formula	space group	case	method	ion-clamped dielectric constant (E_g increased to the HSE06 value)	static relative permittivity ε_r with the bandgap opened to match HSE06
HgCd2BeTe4	P-4m2	carriers: holes	PBEsol, with the gap widened to HSE06's	8.3	12.2
AlSb	-	carriers: electrons	PBEsol, with the gap widened to HSE06's	10.5	11.8
Zn2GaTaN4	I-4	carriers: electrons	PBEsol, with the gap widened to HSE06's	5.8	11.5
MgZn2O3	Imm2	-	PBEsol, with the gap widened to HSE06's	3.5	7.7
CdZnSe2	P3m1	carriers: electrons	PBEsol, with the gap widened to HSE06's	6.4	9.8
CdZn3Se4	P-43m	-	PBEsol, with the gap widened to HSE06's	6.3	9.8
zinc-blende BeSe	F-43m	carriers: holes	PBEsol, with the gap widened to HSE06's	5.5	7.2
CdAl3As3Se	R3m	carriers: electrons	PBEsol, with the gap widened to HSE06's	8.1	10.7
AgAl2SbTe2	I-4m2	carriers: holes	PBEsol, with the gap widened to HSE06's	8.7	10.5
AlTe	R-3m	carriers: electrons	PBEsol, with the gap widened to HSE06's	7.2	8.8
MgSnN2	I-42d	-	PBEsol, with the gap widened to HSE06's	5.4	9.4
ZnBeTe2	I-42d	carriers: holes	PBEsol, with the gap widened to HSE06's	7.4	9.0